{"formula": "3C-carborundum", "case": "Mn incorporated on the Si sublattice, 3C polytype, charge +1, spin 1, about Td symmetry, nucleus: Si with 4 C at 1.88 to 1.89 Å, 4.36 Å from the atom with the most spin, mean of 6 alike", "xc": "HSE06", "remark": "may be spin-contaminated; the isotropic part lacks core polarization", "isotropic hyperfine constant a(²⁹Si) [MHz]": -0.58, "axial component b of the ²⁹Si hyperfine tensor (A∥ = a + 2b) [MHz]": -0.23}